isolated slab with 3 metal-atom layers built from bulk ferroelectric Pca21 ZrO2 in the (001) orientation, polar axis ∥ c, H2O adsorbed on both sides (2 per side per 27 Å² cell), the positive side losing 1 H⁺ per cell to the negative side by one-shot HSE06 on r2SCAN+rVV10 orbitals and geometries (remark: not checked against measurements; sensitive to the arrangement of H; the k-mesh can miss a band edge) -> ionization potential of the positively poled surface 6.83 eV, ionisation potential at the negatively polarised face 6.51 eV, EA (positive polar face) 1.16 eV, electron affinity of the negative polar surface 0.83 eV, calculated band gap (counting any surface states) 5.7 eV